Calculated properties

sphalerite (ZnS), complex formed by aluminum on the zinc site and a sulfur vacancy, charge -1
functional: r2SCAN
remark: such values missed their lab check, which had only other elements
initial-state Zn 2p core-level shift ΔEB with respect to the perfect crystal for the atom at 1.8 Å from the defect centre: -0.51 eV
Zn 2p ΔBE (initial state, defective minus perfect crystal, 2-atom average at 2.6 Å from the defect center): -0.72 eV
initial-state S 2p core-level shift ΔEB with respect to the perfect crystal for the atom at 2.8 Å from the defect centre: 0.01 eV
S 2p ΔBE (initial state, defective minus perfect crystal, 2-atom average at 3.0 Å from the defect center): -0.20 eV
S 2p ΔBE (initial state, defective minus perfect crystal, 4-atom average at 3.7 Å from the defect center): -0.49 eV
Zn 2p ΔBE (initial state, defective minus perfect crystal, 2-atom average at 3.9 Å from the defect center): -0.27 eV

Pd(111)/wz-Zn₀.₆₇Mg₀.₃₃O(0001)/Pd(111) heterostructure under short-circuit conditions, 8 cation planes thick, ordered alloy with zigzag chains of the rarer cation, fcc Pd strained to fit the film, abrupt single-domain model, at the interface that the polarization points toward
functional: r2SCAN+rVV10
remark: not checked against measurements
interlayer spacing between the last cation layer of the film and the first electrode layer: 2.30 Å
electrode rumpling (first atomic layer): 0.16 Å
QTAIM charge per unit area on the closer half of the electrode: -2.52 e/nm²
average Bader charge per O atom in the film's outermost O layer: -1.38 e
max. height of film O above the film's terminating cation layer: -0.67 Å

Cl dopant at the O site of amorphous In-Ga-O with cation ratio In:Ga = 1:2, at an O site originally bonded to Ga at 1.87 Å, Ga at 1.88 Å, Ga at 2.04 Å
functional: HSE06 (relaxed in HSE06)
remark: a learned potential made the glass; not checked against measurements; one site in one model
Fermi level, counted upwards from the conduction band minimum, at which the ion takes two electrons and parts into a neutral O vacancy and a distant ion (charge +1): 0.55 eV

isolated Ag adatom on monolayer MoS₂ under 3% biaxial tensile strain
functional: rev-vdW-DF2
remark: the same calculation in r2SCAN+rVV10 missed its lab check on metal adatoms
Ead, free-atom reference (negative for exothermic adsorption): -0.750 eV

Al(CH₃)₃Cl* fragmentation step giving Al(CH₃)₂Cl* + CH₃* on an Mo(321) slab
functional: harmonic transition-state theory on rev-vdW-DF2
remark: this method missed its lab check on barriers; no saddle, as the path falls straight to the products; further bonds break past the saddle
decadic logarithm of the forward rate coefficient in s⁻¹ at 200 °C: 12.3
decadic logarithm of the forward rate coefficient in s⁻¹ at 300 °C: 12.2
decadic logarithm of the forward rate coefficient in s⁻¹ at 400 °C: 12.2
300 °C reverse rate constant per site at unit coverages, log10(k/s⁻¹): -0.1

(111) face of bare gold, ordered monolayer of the phosphonic acid C11H23O3P (R-PO(OH)2 → RPO3H* + ½ H2, R = undec-10-enyl), 3.43 molecules per nm², 1 per cell
functional: rev-vdW-DF2
remark: this kind of calculation missed its lab check; such tilts were far too large; without the herringbone reconstruction
chain tilt angle from the surface normal: 54 degrees

a-Al₂O₃-coated a-SiO₂, O atom (bonded to 3 Al at 1.78 to 1.80 Å; 2.3 Å from the defect's centre; 2.8 Å into the amorphous Al2O3 from the interface) at an O vacancy (charge +1; spin moment 1 μB; 2.6 Å into the amorphous Al2O3 from the interface) in a stack
functional: HSE06 ΔSCF
remark: atoms' shifts narrowly missed their lab check; one small model of the interface; the mean of any spin-split line; not converged with the cell's size
O 1s chemical shift relative to the same atom in the absence of the defect: 0.74 eV

short-circuited W(110)/ZrO₂(001)/W(110) capacitor with a polar Pca2_1 film, 8 cation planes thick, bcc W strained to fit the film, abrupt single-domain model, polarization counted from cubic fluorite, with 1/2 O added for each outermost cation at its top interface, polarized toward the top interface, at the interface that the polarization points away from
functional: r2SCAN+rVV10
remark: not checked against measurements
areal density of contacts between oxygen in the film and tungsten in the electrode: 17.5 per nm²
shortest O(film)–W(electrode) distance: 2.04 Å
average O(film)–W(electrode) contact distance: 2.16 Å
areal density of contacts between zirconium in the film and tungsten in the electrode: 28.8 per nm²
shortest Zr(film)–W(electrode) distance: 2.97 Å
average Zr(film)–W(electrode) contact distance: 3.44 Å

NO* on Al/Ru-terminated RuAl(110)
functional: RPBE//rev-vdW-DF2
remark: the same calculation in rev-vdW-DF2 missed its lab check on binding energies
harmonic ΔG_ads at 200 °C, 10 Pa: -1.23 eV
harmonic ΔG_ads at 300 °C, 10 Pa: -0.99 eV
harmonic ΔG_ads at 400 °C, 10 Pa: -0.76 eV

cubic BN [F4̄3m], complex formed by carbon on the boron site and carbon on the boron site, charge -1, spin 1/2, about C1 symmetry, nucleus: B with 4 N at 1.47 to 1.58 Å, 2.86 Å from the atom with the most spin
functional: r2SCAN on HSE06 geometries
remark: this charge is never the stable one; in a test radical the isotropic part was over 25% off the all-electron value
isotropic component of the boron-11 hyperfine interaction: -9.54 MHz
b(¹¹B) (A∥ = a + 2b): 1.47 MHz

α-cristobalite SiO2(101) with 4.9 single silanols per nm², C atom (in C12H15HfO; bonded to H, 2 C and Hf; one of 8 alike) of the adsorbed product of the step O-Hf(MeCp)2(OMe)* + H2O → O-Hf(MeCp)2(OH)* + MeOH (earlier: Hf(MeCp)2Me(OMe) binds at O-H and loses Me as CH4), coverage 0.61 per nm²
functional: PBEsol ΔSCF on r2SCAN+rVV10 geometries
remark: not checked against measurements; the product may have lower forms
core-level C 1s binding-energy shift (relative to C bonded to H, 2 C and Hf in gaseous Hf(MeCp)2Me(OMe), a mean over 4 such atoms): 0.42 eV

amorphous InGaZnO₄ with 6.9 OH/nm², band of the umbrella of SiH3 bonded to O (mixed with the antisymmetric deformation of SiH3 bonded to O; one mode per cell) at the reacting site after the step O-H* + SiH3(NiPr2) → O-SiH3* + HNiPr2, 1.2 nm² cell
functional: r2SCAN+rVV10
remark: such values missed their lab check in r2SCAN+rVV10; one small patch, and a learned potential made the glass; the product may have lower forms
ω_harm: 978 cm⁻¹

Sn on In's site with added F near the interface of amorphous HfO2 on amorphous In2O3, 6.6 Å into the amorphous In2O3 from interface 1
functional: HSE06
remark: one site in one model; includes a wider rearrangement of the stack; not checked against measurements
Eb(F) at EF = EC of a-In₂O₃ (vs. free F atom, Eb > 0 means bound): 2.65 eV

diamond cubic Si [Fd-3m], C on Si's site next to Zn on Si's site, in its lowest form at each charge
functional: r2SCAN
ΔV_rel (q = -1, EF = EV): -22.6 Å3
relaxation volume at charge -1, Fermi level at the bottom of the conduction band: -19.7 Å3
biaxial strain coefficient of the defect formation energy ((001) plane, tensile positive), lowest value over all orientations, charge state -1, Fermi energy at the valence-band edge: 134 meV/%
largest (most positive) strain derivative of the formation energy among defect orientations, (001) biaxial tension, charge state -1, Fermi level at the valence band maximum: 192 meV/%
lowest slope of formation energy vs. tensile strain among defect orientations, uniaxial stress along [110], charge -1, Fermi level at the valence band maximum: 55 meV/%
max. dE_f/dε over orientations (uniaxial stress ∥ [110], tensile ε > 0, q = -1, EF = E_VBM): 125 meV/%

amorphous GaZnO_x (Ga/Zn = 2/1), O atom (bonded to 3 Ga; 3.64 Å from the defect) at interstitial H (charge +1; as a hydroxyl; nearest metals Ga at 2.3 Å, Zn at 2.5 Å, Zn at 2.5 Å, Ga at 2.9 Å and Ga at 3.1 Å)
functional: r2SCAN
remark: not checked against measurements; a learned potential made the glass; without the cell's charged background, about 0.2 eV higher per unit of positive charge; with the core hole its sign may differ
O 1s binding energy shift in the initial-state approximation, relative to the O mean in the pristine film: -0.40 eV
change in the atom's initial-state O 1s binding energy on introducing the defect: 0.29 eV

the reaction MoF6* + SiH3* → MoF5* + SiH3F* on Si-terminated Mo5Si3(110)
functional: rev-vdW-DF2
remark: a lower path, on which other bonds change too, may exist; further bonds break past the saddle
Mo-F bond length in the transition state (breaking bond): 3.65 Å
transition-state F–Si distance for the bond being formed: 3.02 Å
imaginary frequency of the transition state (magnitude, rigid slab): 69 cm⁻¹
Bader charge on the adsorbate in the transition state (net): -1.89 e
ZPE correction to Ea,fwd: -0.06 eV